Computed values

first transition state in the aqueous cleavage of the Si-N bond of Si(NH2)2(OH)-NHSiH3 (a cluster model of silicon nitride) by acetic acid, 3 further explicit waters, etchant at 1 mol/L, associative path; at this point: Si-O forms
functional: ωB97M-V/SMD//B3LYP-D4
Si-N Wiberg bond order (bond to the leaving group): 0.78
IAO atomic charge at the Si centre: 1.78 e
leaving N atom charge (IAO): -1.19 e
Wiberg bond order of the Si–O bond being formed: 0.19

gas-phase dissociative electron attachment e⁻ + WOCl4(OMe2) → WCl4(OMe2) + O⁻
functional: ωB97M-V//ωB97X-D3(BJ)
remark: not checked against measurements
thermodynamic threshold energy at 0 K: 4.22 eV

Σ3 (110)_1/(114)_2 ATGB (rotation axis [1-10]) in diamond-cubic C
functional: HSE
remark: not checked against measurements; may depend on the cell's size
σ_GB (grain boundary energy): 2.693 J m-2

the gas-phase reaction Ru(EtCp)2 + Si(NH2)4 → Ru(NHSi(NH2)3)(EtCp) + EtCpH, second reactant: a molecular model of an amino group; surface modeled: silicon nitride; EtCpH: 1-ethylcyclopentadiene
functional: transition-state theory with Eckart tunneling on r2SCAN-D4//ωB97X-D3(BJ)
remark: not checked against measurements; another of the model's groups binds in the highest saddle, which may lie too low
log₁₀ of the second-order rate constant (cm³ molecule⁻¹ s⁻¹) in the infinite-pressure limit at 100 °C: -39.8
log₁₀ of the second-order rate constant (cm³ molecule⁻¹ s⁻¹) in the infinite-pressure limit at 200 °C: -34.7
log₁₀ of the second-order rate constant (cm³ molecule⁻¹ s⁻¹) in the infinite-pressure limit at 300 °C: -31.4
log₁₀ of the second-order rate constant (cm³ molecule⁻¹ s⁻¹) in the infinite-pressure limit at 400 °C: -29.1

adsorbate-free In2O3(111) (bixbyite), reaction In* + Al(C2H5)3(g) → [1 Al in In's place]* + In(C2H5)3(g) at a top In atom (originally bonded to 5 O), 1.78 nm² cell
functional: HSE06-D3(BJ)//r2SCAN+rVV10
remark: not checked against measurements
ΔE of the conversion reaction: -1.60 eV

(10-10) surface of AlN with one NH2 group bonded to each outermost aluminum and one hydrogen atom to each outermost nitrogen, band of the skeletal bend at N bonded to two C and Hf (mixed with the rock of CH3 bonded to C; antisymmetric Hf-N stretch of N bonded to two C and Hf; one mode per cell) at the reacting site after the step N-H* + Hf(NEtMe)4 → N-Hf(NEtMe)3* + HNEtMe, 0.9 nm² cell
functional: GGA-PBEsol
remark: not checked against measurements; the product may have lower forms
IR band intensity per simulation cell (electric field along the surface normal): 0.9 km/mol

tetraberyllium boride [#129], r2SCAN structure
functional: HSE06 + Boltzmann transport with a constant mean free path
remark: the same calculation in r2SCAN missed its lab check; so anisotropic that a polycrystal's value can lie far from the mean
apparent Hall density at T = 295 K based on the magnitude of the average R_H: 9.20 ×10²² cm⁻³
carrier Hall mobility normalised to a mean free path of 1 nm at 295 K: 0.477 cm² V⁻¹ s⁻¹

scandium trialuminide [#221], I_i, I takes a site of Al and pushes that atom out, under 1 bar of I2, if no compound forms
functional: r²SCAN
remark: not checked against measurements; the small cell strains the interstitial, raising its energy
log₁₀ solubility of I (I/host atomic ratio) at 100 °C: -79.7
log₁₀ solubility of I (I/host atomic ratio) at 400 °C: -46.1
log₁₀ solubility of I (I/host atomic ratio) at 800 °C: -30.5

Zr(N(CH3)2)3 adsorbed on Si-terminated ZrSi2(021) (axes c < a < b)
functional: rev-vdW-DF2
adsorbate net charge from Bader charge analysis: -0.22 e
work-function difference between the surface with and without the adsorbate, one adsorbate per 1.53 nm²: -1.12 eV
highest harmonic wavenumber of the adsorbate: 3013 1/cm

aqueous-phase reaction in which H2O2 oxidizes the Ge-H bond of a Ge(SiH3)(OH)2-H cluster used to model SiGe, 3 further explicit waters, etchant at 1 mol/L, one-step oxidation
functional: LC-ωPBE-D3(BJ)/SMD//B3LYP-D4
remark: this method missed its lab check; the change with temperature is unreliable; B3LYP-D4 and ωB97M-V disagree, so the saddle may be misplaced; ωB97M-V's barriers for Ge and SiGe are far above those from measured etch rates
log₁₀(k_TST/s⁻¹) per bond (80 °C, [etchant] = 1 M): -16.5

Ga2O3 (amorphous), Ga atom (bonded to 5 O; 3.67 Å from the defect) at an O vacancy (charge 0; the missing O was bonded to 2 Ga; nearest metals Ga at 1.3 Å, Ga at 1.6 Å, Ga at 3.0 Å, Ga at 3.5 Å and Ga at 3.7 Å)
functional: r²SCAN
remark: such values missed their lab check; a learned potential made the glass; includes a lasting rearrangement of the glass
⁷¹Ga C_Q: 18.3 MHz
η_Q: 0.81

In2O3 (Ia-3) with Al on 1.56% of the In sites (4.8×10²⁰ cm⁻³), periodic array of neutral dopants, site beside 6 O, at the undoped r2SCAN lattice, site symmetry -3
functional: r²SCAN
remark: not checked against measurements; another form is close in energy, and other methods may prefer it
mean bond distance between the aluminum atom and its first neighbours: 1.986 Å
Al offset from the regular lattice position: 0.00 Å
avg. NN bond length of the replaced host atom (undoped): 2.183 Å
mean linear strain ε_lin if the fixed-cell constraint were released: -0.194 %
doping-induced linear strain coefficient β (ε = βN): -4.06 Å^3
calculated strain-induced band-gap shift (dopant lattice strain only): 0.033 eV

the reactant complex of the gas-phase insertion HfCl4 + SiF2 → Hf(SiClF2)Cl3, singlet
functional: r2SCAN-D4//ωB97X-D3(BJ)
remark: not checked against measurements
enthalpy minus the summed enthalpies of the isolated reactants, all at 298 K: -40.9 kJ mol⁻¹

originally adsorbate-free amorphous InGaZnO4 following an uptake of 7.7 HF per nm², 1.16 nm² cell
functional: rev-vdW-DF2//r2SCAN+rVV10
remark: a rebuilt layer, which a real surface needn't reach; one patch of a glass that a learned potential made
surface-modification-induced change in vacuum level relative to the electrostatic potential at the slab center: -0.34 eV

amorphous Si3N4 with 4.3 NH2 and 4.3 NH per nm², reaction RuO4 → RuO4* (in which the surface's Si-N bond parts) at a full inhibitor layer of 1,2,4-triazole (bound by triazole + NH2* → C2H2N3* + NH3; 3.4 per nm²), less one molecule per cell,, 1.16 nm² cell, gas at 10 Pa
functional: transition-state theory on r2SCAN+rVV10
remark: not checked against measurements; from a constrained structure, not a true saddle; its edge-sharing tetrahedra may be unusually reactive; one patch of a glass that a learned potential made; the slab has a lower form; with estimated vibrations
log10 of the prefactor of the reaction from the adsorbed state in s⁻¹ at 250 °C: 12.3
base-10 logarithm of the unimolecular rate constant from the adsorbed state in s⁻¹ at 250 °C: -19.8

zirconium trialuminide [#139], V_Al, site of multiplicity 4 and symmetry mmm., D023 structure
functional: RPBE + dilute-defect thermodynamics with r2SCAN vibrations
remark: the same calculation in r2SCAN missed its lab check on diffusion in compounds
log10 c_eq (per lattice site) at 400 °C, stoichiometric composition: -11.6
log10 of the equilibrium defect concentration per lattice site at 400 °C with 0.2 at.% excess Al: -14.0
log10 of the equilibrium defect concentration per lattice site at 400 °C with 0.2 at.% excess Zr: -9.7

dicobalt hexacarbonyl tert-butylacetylene adsorbed on bare Co(0001), coverage 0.68 per nm², intact
functional: r2SCAN+rVV10
Q_Bader(adsorbate), net: -2.50 e
adsorption-induced work function change: -0.14 eV
absolute value of the Hirshfeld magnetic moment on the adsorbate: 0.55 Bohr magnetons

Ru54Ta36N10 in the amorphous state, melt-quenched, atoms at rest
functional: r2SCAN + Kubo-Greenwood on PBEsol geometries
remark: this method missed its lab check on glasses; a learned potential made the glass
residual resistivity: 161 μΩ cm

amorphous InGaZnO_x (In/Ga/Zn molar ratio 1/3/6), O atom (of a hydroxyl; neighbours Zn at 1.92 Å (which has 3 O), Zn at 2.04 Å (5 O); H at 0.990 Å; 0.99 Å from the defect) at an O vacancy holding two H (charge +2; as one H on metal and a hydroxyl; the missing O was bonded to 1 In, 1 Ga and 2 Zn; nearest metals Ga at 1.9 Å, Zn at 2.0 Å, Zn at 2.2 Å, In at 3.1 Å and Ga at 3.5 Å)
functional: LAK on r2SCAN geometries
remark: such values missed their lab check; a learned potential made the glass; the sign means little, as η is near 1
¹⁷O NMR quadrupolar coupling parameter C_Q: -4.61 MHz
η_Q: 0.77

gold [#225], impurity-diffusion jump of one gallium atom into a neighboring gold vacancy, 2.92 Å jump with fractional vector 0, 0.5, 0.5
functional: LAK + a wind-force scattering model
remark: the same calculation in r2SCAN missed its lab check
wind effective charge–resistivity product K for current along the hop direction (negative if the atom is pushed with the electrons): -275 μΩ cm

the gas-phase silylation Al(CH3)2Cl + SiHCl3 → Al(SiCl3)(CH3)Cl + CH4
functional: ωB97X-D3(BJ)
r(Al–C) of the reacting bond in the first reactant: 1.94 Å
Mayer bond order of the reacting Al-C bond in the first reactant: 1.10
Hirshfeld atomic charge on aluminum in reactant 1: 0.58 e
length of the reacting H–Si bond in the second reactant: 1.47 Å
Mayer bond order of the second reactant's reacting hydrogen–silicon bond: 0.94

N(CH3)2 overlayer on CsCl-structured RuSi(110) with both Ru and Si exposed, 0.97 nm² cell
functional: r2SCAN+rVV10//rev-vdW-DF2
remark: not checked against measurements
average formation energy per adsorbate at a coverage of 1.0 nm⁻², relative to gas-phase CH4, NH3 and H2: 1.71 eV
average formation energy per adsorbate at a coverage of 2.1 nm⁻², relative to gas-phase CH4, NH3 and H2: 1.67 eV
average formation energy per adsorbate at a coverage of 3.1 nm⁻², relative to gas-phase CH4, NH3 and H2: 1.75 eV
average formation energy per adsorbate at a coverage of 4.1 nm⁻², relative to gas-phase CH4, NH3 and H2: 1.73 eV
average formation energy per adsorbate at a coverage of 5.1 nm⁻², relative to gas-phase CH4, NH3 and H2: 1.99 eV

beta-silicon carbide, Zn_Si, neutral, 2 unpaired electrons, 1e20 defects/cm³
functional: PBEsol (partly with r2SCAN force constants) + T-matrix and Boltzmann transport
remark: the same calculation in r2SCAN missed its lab check; leaves out scattering by the defect's spin or reorientation; may not be converged in the phonon mesh; rough, as its spin state depends on the k-points
lattice thermal conductivity at 300 K with a boundary scattering length of 20 nm: 28.2 W/(m·K)
lattice thermal conductivity at 300 K with a boundary scattering length of 100 nm: 57.4 W/(m·K)
lattice thermal conductivity at 300 K with a boundary scattering length of 1000 nm: 88.5 W/(m·K)

the reaction Ru(acac)2* + O* → Ru(CH3C(O)CHC(CH2)O)(acac)* + OH* on Ru(0001), acac: acetylacetonate
functional: harmonic transition-state theory on rev-vdW-DF2
remark: this method missed its lab check on barriers
log10(k_f/s⁻¹) at 200 °C, per site at unit coverages: 2.9
log10(k_f/s⁻¹) at 300 °C, per site at unit coverages: 4.9
log10(k_f/s⁻¹) at 400 °C, per site at unit coverages: 6.3
log10 k_b (s⁻¹ per site, unit coverages) at 300 °C: 4.4

decomposition of surface-bound SiH3F to surface-bound SiH2F and hydrogen adatom on Mo(110)
functional: rev-vdW-DF2
remark: this method missed its lab check; it probably has a faster way to split
E_TS − E_IS, with the adsorbed reactant as initial state: 0.01 eV
transition-state energy relative to the gas-phase reactant: -2.47 eV

decomposition of surface-bound SiCl2CH3 to surface-bound SiClCH3 and chlorine adatom on Ni(111)
functional: optB88-vdW//rev-vdW-DF2
remark: the same calculation in rev-vdW-DF2 missed its lab check
E_TS − E_IS, with the adsorbed reactant as initial state: 0.02 eV

carbon-doped oxide (SiCOH) with one CH3 per Si (amorphous Si22C22O33H66 model), one CH4 molecule, at one cell's lowest site, centred 2.1 Å from the nearest atom of the undisturbed glass, closest contact H to H 2.43 Å
functional: r2SCAN+rVV10
remark: not checked against measurements; the glass is a bond-switching model
solution energy E_sol (gas-phase reference, negative = bound): -0.24 eV
ZPE correction to E_sol: 0.05 eV

gas-phase reaction Pd(dmap)2 + H2O → Pd(OH)(dmap) + Hdmap, dmap: 1-dimethylamino-2-propoxo
functional: ωB97M(2)//PBE0-D3(BJ)
remark: not checked against measurements; the saddle lies below the separated products; the barrier from the reactants' complex may be much higher
single-step enthalpy barrier at 298 K from separated reactants: 60.4 kJ mol⁻¹

model Cu native oxide (Cu2O(100), [μ-OH] = 5.6 nm⁻²) vs. a-SiO2 ([OH] = 4.1 nm⁻²), initial uptake of MoCl5 after the inhibitor ethanol (100 Pa; a layer with a one-molecule gap in each cell wherever it stays), precursor at 10 Pa
functional: transition-state theory on HSE06-D3(BJ)//r2SCAN+rVV10 (no better than guessing on published processes)
remark: r2SCAN+rVV10 missed its lab check on sticking probabilities; first steps on ideal surfaces, not a film's selectivity; one patch of a glass that a learned potential made; the slab has a lower form; this approach missed its lab check on selectivity; uptake on oxidised Cu is rough
log₁₀ of the uptake-rate ratio of oxidized Cu to SiO2 at 250 °C: 0.3
log₁₀ of the uptake-rate ratio of oxidized Cu to SiO2 at 400 °C: 1.0
log₁₀ of the uptake-rate ratio of oxidized Cu to SiO2 at 550 °C: 1.4

gas-phase dissociative attachment (e + FeBr(CO) → CO + FeBr⁻)
functional: ωB97M-V//ωB97X-D3(BJ)
remark: not checked against measurements
thermodynamic threshold energy at 0 K: -0.22 eV

gas-phase reaction InMe3 → InMe2 + Me
functional: a collision-limit estimate on CCSD(T)//PBE0-D3(BJ)
remark: not checked against measurements
upper limit of log10 k∞ (k∞ in s⁻¹) at 200 °C: -11.0
upper limit of log10 k∞ (k∞ in s⁻¹) at 300 °C: -5.9
upper limit of log10 k∞ (k∞ in s⁻¹) at 400 °C: -2.3

C DB with three Si nearest neighbours near the interface of SiO2/4H-SiC, polar faces, 1.0 Å into the 4H-SiC from interface 2, the C face, (000-1), of 4H-SiC against SiO2
functional: HSE
remark: one site in one model; this method failed its lab check
(0/-1) charge transition level above the VBM of 4H-SiC: 1.77 eV
0/-1 transition level below the CBM of 4H-SiC: 1.37 eV
(0/-1) charge transition level above the a-SiO2 VBM: 4.12 eV
E_c − E(0/-1), amorphous SiO2: 3.35 eV